Computed values

MoIr2 (space group Pmmn), (100) surface
functional: r²SCAN
work function: 5.14 eV